| crystal | symmetry | theory | D_calc [g/cm³] | cohesive energy per atom [eV/atom] | DOS at E_F [per eV per atom] |
|---|---|---|---|---|---|
| Zr2CH2 | P-3m1, no. 164 | DFT-PBE | 6.07 | 5.77 | 0.14 |